[RPBE//r2SCAN+rVV10] OH-covered amorphous SiO2 (4.1 nm⁻²), etch step (*O)2Si(OH)2 + HF(g) → (*O)SiF(OH)2 + *OH (HF breaking the Si-O back bond, with a neighbouring group of the surface as the proton's relay), at a site where one Si atom starts bonded to O at 1.60, O at 1.63, O at 1.64, O at 1.64 Å, 1.45 nm² cell (remark: not checked against measurements; one patch of a glass that a learned potential made; one site of one small amorphous model; the surface is metastable, as it has a lower form): adsorption energy before reaction (negative if bound) = -0.47 eV
[HSE06-D3(BJ)//r2SCAN+rVV10] otherwise H-covered Si(001)-2×1, reaction GaCl3(g) → GaCl2* + Cl* (dissociative adsorption) at the two atoms of one dimer (bare Si and bare Si), 2.36 nm² cell (remark: not checked against measurements): adsorption energy before reaction (negative if bound) = -1.83 eV
[HSE06-D3(BJ)//r2SCAN+rVV10] hydroxylated α-Al2O3(0001) surface bearing 15.3 bridging OH per nm², reaction O-SiHCl2* + H2O → O-SiHCl(OH)* + HCl (co-reactant's ligand exchange; following O-H* + SiHCl3 → O-SiHCl2* + HCl; the grafted Si is bonded to one O of the surface), 1.37 nm² cell (remark: not checked against measurements): adsorption energy before reaction (negative if bound) = -0.65 eV, reaction energy (from the separated reactants to the separated products) = -0.07 eV, reaction energy (from the separated reactants to the separated products, at the best site found) = -0.21 eV, reaction energy (from the separated reactants to the adsorbed products, before desorption) = -0.31 eV, desorption energy of the gaseous product = 0.25 eV
[r2SCAN+rVV10] Ge(111):F with one F per top Ge, etch step (*Ge)3GeF + H2O(g) → (*Ge)3Ge(OH) + HF(g) (H2O replacing F), 1.25 nm² cell (remark: not checked against measurements): adsorption energy before reaction (negative if bound) = -0.57 eV, reaction energy (from the separated reactants to the separated products) = 0.14 eV, reaction energy (from the separated reactants to the adsorbed products, before desorption) = -0.35 eV, desorption energy of the gaseous product = 0.49 eV
[rev-vdW-DF2//r2SCAN+rVV10] amorphous Si3N4 with 4.3 F and 4.3 NH per nm², etch step (*N)3SiF + CF4(g) → (*N)2SiF2 + *N(CF3) (CF4 breaking the Si-N back bond), at the Si that starts bonded to F at 1.58, N at 1.73, N at 1.77 and N at 1.80 Å, whose 1.73 Å bond breaks, 1.16 nm² cell (remark: not checked against measurements; one patch of a glass that a learned potential made; one site of one small amorphous model; the surface is metastable, as it has a lower form): adsorption energy before reaction (negative if bound) = -0.25 eV, reaction energy (from the separated reactants to the product, at the best site found) = -0.74 eV
[r2SCAN+rVV10] hydroxylated monoclinic HfO2(-111) with 2.3 singly coordinated (terminal) OH, 2.3 bridging OH and 2.3 H2O per nm², reaction O-H* + GaMe3 → O-GaMe2* + CH4 (first ligand exchange), 1.31 nm² cell (remark: not checked against measurements; other bonds change too): adsorption energy before reaction (negative if bound) = -1.10 eV
[HSE06-D3(BJ)//r2SCAN+rVV10 with a ωB97M-V cluster correction] Si0.5Ge0.5(100)(2×1) with two Cl per dimer (one on each atom), etch step (*Si)2SiCl2 + HCl(g) → (*Si)SiCl3 + *SiH (HCl breaking the Si-Si back bond; once the site has reacted with 1 Cl2), at the Si that starts bonded to Cl at 2.04, Cl at 2.06, Si at 2.33 and Si at 2.33 Å, whose 2.33 Å bond breaks, 1.22 nm² cell (remark: not checked against measurements; includes the strain of a crowded layer; one random arrangement of the alloy): adsorption energy before reaction (negative if bound) = -0.17 eV, reaction energy (from the separated reactants to the product) = -0.87 eV
[rev-vdW-DF2//r2SCAN+rVV10] hydrogen-terminated GaN(0001) surface, reaction Zn(C2H5)2(g) + H* → ZnC2H5* + C2H6(g) (exchange with a surface group; the molecule's C atom bonds to the surface group's H atom, and the rest of the molecule stays on the surface) at a surface Ga atom, H on three top atoms in four, 1.05 nm² cell (remark: not checked against measurements): adsorption energy before reaction (negative if bound) = -0.88 eV, reaction energy (from the separated reactants to the separated products) = -1.02 eV